Calculated properties

Compound & Space group & Theory & Shear modulus [GPa] & Young's modulus E [GPa] \\
\hline
Th4TiN5 & #59 & r2SCAN & 99 & 253 \\